Computed values

compound	space group	system	theory	remark	result
Sr2AgAuCu2Si4	C222	-	HSE	without LO-TO splitting	highest Γ-point phonon frequency 386 cm-1
CaPdRhGe2	I-4m2	-	r²SCAN	-	atomic volume 18 Å3/atom
NaAg3ZrS4	P-43m	-	r²SCAN	-	static ε_r 7
WPtAl	P4/nmm	-	EAM (force field)	-	isotropic shear modulus μ (Hill approximation) 37.46 GPa; Young's modulus E in the Hill approximation 102.8 GPa; elastic tensor component C11 191.8 GPa; elastic tensor component C12 84.49 GPa; elastic tensor component C13 124.5 GPa; elastic tensor component C33 162.8 GPa
CuIn3P2Te2	P-4m2	-	r²SCAN	doubtful: the gap is so narrow that the bands may be inverted	electron effective mass m* 0.04 m0
La2Y2PSbBi2	P2/m	+2.4% biaxial strain in the (100) plane	PET-MAD-S 1.6 (machine-learned potential)	-	atomic volume 32 Å3/atom
ZrV2C2	R-3m	-	GGA-PBEsol	-	atomic volume 12 Å3/atom
MgHg2MnTe4	P-4m2	-	GGA-PBEsol	not the ground state	elastic tensor component C13 35.37 GPa; elastic tensor component C33 48.53 GPa; elastic tensor component C44 16.85 GPa; largest local spin magnetic moment μ_spin 4.310 Bohr magnetons; Poisson's ratio (Voigt–Reuss–Hill average) 0.363; aggregate compressional wave velocity V_P 3.033 km s⁻¹
ordered In0.2Ga0.8N	R3m	-	GFN1-xTB (tight binding)	-	isotropic shear modulus μ (Hill approximation) 47.72 GPa; Young's modulus E in the Hill approximation 122.5 GPa; elastic tensor component C11 162.6 GPa; elastic tensor component C12 60.61 GPa; elastic tensor component C13 54.47 GPa; elastic tensor component C33 182.0 GPa
Ba2HgO2Br2	C2/m	-	GGA-PBEsol	-	static ε_r 11
As2OS2	P1	-	HSE06+D3(BJ)	-	m_h* (harmonic average over directions) 0.436 m0; isotropic shear modulus μ (Hill approximation) 15.63 GPa; Young's modulus E in the Hill approximation 37.52 GPa; Poisson's ratio (Voigt–Reuss–Hill average) 0.201
LiCa2NS	P4/mmm	-	GGA-PBEsol	-	atomic volume 17 Å3/atom
InGa3P2As2	R3m	-	GGA-PBEsol	doubtful	κ_L along the c axis at room temperature 12.06 W/mK
Zr2Si2TeSe	P4mm	-	SG4	doubtful: it relaxed to a cell whose proportions differ from the given one's by over 8%	atomic volume 19 Å3/atom
ZrTi2CuIn2	I4/mmm	-	PET-OMat-S (machine-learned potential)	-	atomic volume 19 Å3/atom
SnSi7	I-42m	-2% biaxial strain in the (001) plane	HSE03	-	calculated smallest valence-to-conduction band gap at the same k-point 1.083 eV
Hf2C	P-31m	-	r²SCAN	-	mass density 12.65 g/cm³; ⟨d_NN⟩ 2.288 Å; lattice constant a 5.632 Å; c-axis length 5.292 Å; mean distance between the hafnium site and the 3 closest atoms 2.292 Å
CaZrN2	R-3m	at a pressure of 12 GPa	GGA-PBEsol	without LO-TO splitting	highest Γ-point phonon frequency 643 cm-1
ScAlN2	P4/nmm	-	GGA-PBEsol	doubtful: the gap is so narrow that the bands may be crossed or inverted	calculated energy gap 0.1 eV
InAlSe3	R3c	-	r²SCAN	-	Debye temperature from elastic constants 276.0 K
YNiP	P63/mmc	-	r²SCAN	-	lowest q = 0 optical phonon frequency ν_opt (minus sign if imaginary) 124.5 cm-1
cubic vanadium(IV) carbide	-	strained +2.25% in shear between [110] and [001]	HSE	without LO-TO splitting	highest Γ-point phonon frequency 560 cm-1
BiAuTe2	R-3m	-	HSE	-	mass density 6.980 g/cm³; ⟨d_NN⟩ 2.705 Å; lattice constant a 4.670 Å; c-axis length 24.99 Å; mean distance between the bismuth site and the 6 closest atoms 3.137 Å
Y3Sc2GaN6	P3m1	-	revPBE0	-	calculated energy gap 1.9 eV